{"compound": "the gas-phase dissociation Mg(NEt2)(OH) → Mg(NEt2) + OH", "method": "CCSD(T)//ωB97X-D3(BJ)", "remark": "not checked against measurements", "ΔE_diss(0 K) [eV]": 4.81}
{"compound": "4H-SiC", "space_group": "P63mc", "system": "C on Si's site next to Mg on Si's site, 4H polytype, charge -1, spin 1/2, on the quasi-cubic site of Si and the quasi-cubic site of Si, about C1 symmetry, nucleus: Mg with 4 C at 2.07 to 2.26 Å, part of the defect, 2.26 Å from the atom with the most spin", "method": "DD-PBE0 on HSE06 geometries", "remark": "the isotropic part lacks core polarization", "isotropic hyperfine constant a(²⁵Mg) [MHz]": 4.40, "b(²⁵Mg) = (A∥ − a)/2 [MHz]": -3.03}
{"compound": "monoclinic zirconia", "space_group": "P21/c, no. 14", "system": "Se at the O position (Se_O), charge -1, spin 1/2, on the O site with 3 Zr at a mean 2.09 Å, about C1 symmetry, nucleus: O with 4 Zr at 2.14 to 2.22 Å, 2.16 Å from the atom with the most spin", "method": "HSE06 hybrid DFT", "¹⁷O Fermi contact term [MHz]": 1.85, "¹⁷O anisotropic hfi parameter (A∥ − a)/2 [MHz]": -2.74, "oxygen-17 quadrupole coupling constant (QCC) [MHz]": -0.92, "asymmetry parameter of the electric-field-gradient (EFG) tensor": 0.62, "net unpaired spin inside the atomic Voronoi polyhedron [electrons]": 0.036, "p-orbital spin population in the atom's PAW sphere [electrons]": 0.001}
{"compound": "individual Nb atom on the (0001) surface of Os", "method": "RPBE", "remark": "the same calculation in r2SCAN+rVV10 missed its lab check on metal adatoms", "adsorption energy relative to the free atom (negative = bound) [eV]": -6.574}
{"compound": "TiN (titanium nitride)", "space_group": "Fm-3m, no. 225", "system": "random substitution of nitrogen by fluorine, 12.0 per 100 lattice sites, or 24% of the N sites, atoms at rest, averaged over directions", "method": "PBEsol + Kubo-Greenwood", "residual resistivity ρ_0 [μΩ cm]": 110, "residual resistivity per unit defect concentration [μΩ cm per % of sites]": 9.2}
{"compound": "ZnO in the NaCl (B1) structure containing 4.17% sodium and 4.17% gallium on the metal sites", "system": "stress-free, one quasi-random Zn44Na2Ga2O48 cell", "method": "r2SCAN+rVV10", "remark": "this method missed its lab check", "total energy relative to the wurtzite structure [meV per formula unit]": 121.5}
{"compound": "Al7BN8", "space_group": "Cm, no. 8", "system": "Cl in an interstitial position (Cl_i), an ordered alloy", "method": "HSE06 hybrid DFT", "remark": "a lower state may be missing; a charge may not be stable; the carriers may be the host's own; this method missed its lab check", "q_min (lowest stable charge state) [e]": -3}
{"compound": "single adsorbed aluminum atom on (110)-oriented copper strained 3% in biaxial tension", "method": "transition-state theory on r2SCAN+rVV10", "remark": "not checked against measurements; the adatom is metastable, as it's lower once it enters or rearranges the surface", "site-to-site jump frequency per path along the easiest direction at 25 °C [s⁻¹]": 5.8e+09, "site-to-site jump frequency per path along the easiest direction at 100 °C [s⁻¹]": 2.1e+10, "site-to-site jump frequency per path along the easiest direction at 250 °C [s⁻¹]": 8.8e+10}
{"compound": "metal-ferroelectric-metal stack of (001)-oriented P4mm PbTiO3 and Pt(001) electrodes at zero bias", "system": "17 cation planes thick, ending in PbO, fcc Pt strained to fit the film, abrupt single-domain model, with Ba in place of all the outermost cations at its top interface, at the bottom electrode", "method": "TASK on r2SCAN+rVV10 geometries", "remark": "the same calculation in r2SCAN+rVV10 missed its lab check; carriers spilled into the film in r2SCAN+rVV10, so barriers and fields reflect a pinned band edge, not the interface; includes any change in the interface's bonding", "electron barrier with polarization pointing away from the electrode minus that with it pointing toward the electrode [eV]": 0.29}
{"compound": "Cl-exchanged Ge(110):H (one H per top Ge atom) with 2.2 H per nm² converted to Cl", "system": "1.36 nm² cell", "method": "RPBE//r2SCAN+rVV10", "remark": "r2SCAN+rVV10 missed its lab check on level shifts", "vacuum level offset between the modified and unmodified surfaces (modified minus unmodified), referenced to the bulk-like region of the slab [eV]": 0.64}
{"compound": "amorphous SiO2 with 4.1 OH per nm²", "system": "band of the antisymmetric deformation of CH3 bonded to Si (4 modes per cell) at the reacting site after the step O-H* + SiMe3(NEt2) → O-SiMe2(NEt2)* + CH4, 1.5 nm² cell", "method": "DFT (PBEsol)", "remark": "not checked against measurements; one small patch, and a learned potential made the glass; the product may have lower forms; rough, from few k-points", "absolute IR intensity A per cell (E ∥ surface, both directions summed) [km/mol]": 10}
{"compound": "glassy TeO2", "system": "reaction Te-O + NH3 → Te-NH2 + H-O of one molecule with one Te-O bond, at one 1.99 Å bond picked as typical, with the attacked Te bonded to 4 O, and the leaving O to 2 Te at an angle of 123° to the bond", "method": "transition-state theory on r2SCAN+rVV10", "remark": "not checked against measurements; a learned potential made the glass; other bonds change too; may be several orders of magnitude too high; the attacked bond doesn't fully break; no tunnelling or back reaction", "decadic logarithm of the rate in s⁻¹, normalised per bond, with the dissolved molecules in equilibrium with 1 bar of gas at 25 °C": -23.2}
{"compound": "GaN(10-10), with one NH2 on each top Ga and one H on each top N", "system": "reaction NH2* + N2H4 → NHNH2* + NH3 (surface group's replacement), 0.99 nm² cell", "method": "transition-state theory on ωB97M-V//r2SCAN+rVV10", "remark": "not checked against measurements; a lower path may exist", "log10 of the reaction rate per free site in s⁻¹ from the gas at 1 Torr and 100 °C": -17.3, "log10 of the reaction rate per free site in s⁻¹ from the gas at 1 Torr and 200 °C": -13.5, "log10 of the reaction rate per free site in s⁻¹ from the gas at 1 Torr and 300 °C": -10.9, "log10 of the reaction rate per free site in s⁻¹ from the gas at 1 Torr and 400 °C": -9.1, "log10 k_ads→TS (k in s⁻¹) at 100 °C": -12.3, "log10 k_ads→TS (k in s⁻¹) at 200 °C": -7.1}
{"compound": "GaF3(01-12) surface at a six-coordinate site", "system": "reaction Ga(C2H5)2* + F* + Zn(C2H5)2(g) → Ga(C2H5)3* + ZnF(C2H5)(g) at a top Ga atom (originally bonded to 6 F), 2.01 nm² cell", "method": "RPBE//r2SCAN+rVV10", "remark": "not checked against measurements; a state may be metastable", "ΔE_uptake of the ligand [eV]": 0.35}
{"compound": "bare Ni(111)", "system": "O atom (in ClMoO2; bonded to Mo, and to Ni of the surface; one of 2 alike) of the adsorbed product of the step MoO2Cl2 → MoO2Cl* + Cl*, coverage 1.20 per nm²", "method": "PBEsol ΔSCF on r2SCAN+rVV10 geometries", "remark": "not checked against measurements; the product may have lower forms", "O 1s binding energy shift relative to O bonded to Mo in gas-phase MoO2Cl2 (work function of the adsorbate-free surface added) [eV]": -2.94}
{"compound": "COOH on the Si-terminated ZrSi2(021) surface (axes c < a < b)", "method": "rev-vdW-DF2", "net QTAIM charge on the adsorbate [e]": -0.81, "work function change upon adsorption at one adsorbate per 0.92 nm² [eV]": -0.09, "highest harmonic vibrational frequency of the adsorbate [cm-1]": 3544}